trigonal HfPtS2Se2 [P3m1] (uniaxial [1-100] strain of +2%, laterally clamped) was studied in PBE+D3(BJ) (remark: doubtful), where its average electron effective mass equals 0.51 m_0.
monoclinic WGePbO6 [P2] was studied in LAK, where its average electron effective mass equals 1.25 m_0.
Within PBEsol, monoclinic Al4As3Sb [Cm] (ε_biax = +4.5% in the (010) plane) (remark: doubtful: the gap is so narrow that the bands may be inverted) is found to have an average electron effective mass of 0.07 m_0.
Within PBEsol, hexagonal SiGe [P-6m2] (remark: doubtful: the gap is so narrow that the bands may be inverted) is found to have an average electron effective mass of 0.39 m_0.
Within RPBE, monoclinic Ag2InGaO4 [P2/m] (remark: doubtful: the gap is so narrow that the bands may be inverted) is found to have an average electron effective mass of 0.26 m_0.
orthorhombic Sn2GeSiO8 [Cmm2] was studied in PBE, where its average electron effective mass equals 0.24 m_0.
Within MS2, trigonal MgCdZnS3 [P3m1] is found to have an average electron effective mass of 0.21 m_0.
Within LDA, orthorhombic germanium(II) fluoride [Pnma] is found to have an average electron effective mass of 0.99 m_0.
orthorhombic Ba2TiPbO6 [Amm2] was studied in TPSS, where its average electron effective mass equals 0.51 m_0.
trigonal SnSi7C8 [P3m1] (+4.5% [11-20]/[0001] shear strain) was studied in GFN1-xTB (tight binding), where its average electron effective mass equals 0.93 m_0.
monoclinic Sn3GeSe4 [Pm] (ε_biax = -1% in the (001) plane) was studied in r2SCAN+rVV10 (remark: doubtful), where its average electron effective mass equals 0.25 m_0.
β-GaAlO3 [C2/m] (ε_biax = +2.4% in the (010) plane) was studied in GLLB-SC, where its average electron effective mass equals 0.36 m_0.